| Formula | Symmetry | Case | Method | Result |
|---|---|---|---|---|
| TiV3W8 | P-4m2 | - | LDA | net magnetic moment 0.06 μB/atom |
| ZrTaNb | No. 156 | biaxially strained by -3.6% in the (0001) plane | HSE12s | density of states within about 0.2 eV of the Fermi level 0.965 states/eV per atom; mean Fermi velocity 4.256 10⁵ m/s |